compound	symmetry	system	theory	remark	result
cubic AlSc	No. 221	Mn at the Sc position (Mn_Sc), rich limits set by the pure elements or spontaneous vacancies, ignoring other compounds	RPBE on r2SCAN geometries	not checked against measurements	Mn impurity formation energy in the Sc-rich limit, referenced to bulk Mn 0.84 eV; Mn impurity formation energy in the Al-rich limit, referenced to bulk Mn -0.02 eV
orthorhombic TiSi₂	No. 63	K at the Si position (K_Si), the lowest of the inequivalent sites, rich limits set by the pure elements or spontaneous vacancies, ignoring other compounds	RPBE on r2SCAN geometries	not checked against measurements	K impurity formation energy in the Ti-rich limit, referenced to bulk K 4.77 eV; K impurity formation energy in the Si-rich limit, referenced to bulk K 5.46 eV